According to SevenNet-l3i5+D3(BJ) (machine-learned potential), LuInCl2Br4 (C2) has a mean atomic volume of 30.8 Å3/atom.

According to DFT (PBEsol), Ir8Fe (I4/mmm) has a net spin moment of 0.15 μB per atom.

According to DFT (PBEsol), CdPb3Zn4Se8 (P3m1) has a mean atomic volume of 27.8 Å3/atom.

At the DFT (PBEsol) level, Pb3SnSe2Te2 (P4mm) shows an effective mass of electrons of 0.36 mₑ.

At the DFT (r2SCAN) level, CsKMgPb (P21/m) shows a formation energy of -0.24 eV per atom.

According to rigid-ion Morse (force field), CaGe4O9 (C2) (-1% biaxial strain in the (010) plane) has a mean atomic volume of 12.7 Å3/atom.

At the MACE-MPA-0 (machine-learned potential) level, Co3B2 (Imma) (remark: without LO-TO splitting) shows a highest phonon wavenumber at q = 0 (without LO–TO splitting) of 701 1/cm.

According to rSCAN, LaNiCuSi2 (P4/nmm) ((001) plane strained biaxially by +1.5%) has a density of electronic states g(E) within roughly 0.2 eV on either side of the Fermi level of 0.389 states/eV per atom.

According to DFT (r2SCAN), LaIr2GaSi (I4mm) has a ρ of 11.30 g/cc, an average nearest-neighbor distance ⟨d_NN⟩ of 2.576 angstrom, a lattice constant a of 4.201 angstrom, a unit-cell parameter c of 10.34 angstrom and a Ga-site bond length averaged over the 5 nearest neighbours of 2.545 angstrom.

According to HSE12, Zr3NbAl2C2 (P3m1) has a calculated energy gap of 0.00 eV.

According to PET-OMat-S (machine-learned potential), Co3Ni4 (C2/m) has a formation energy of 0.00 eV per atom.

According to DFT-LDA, HfPt2Ni (I4/mmm) has a density of electronic states g(E) within roughly 0.2 eV on either side of the Fermi level of 0.522 states/eV per atom and a mean Fermi speed of 3.679 10⁵ m/s.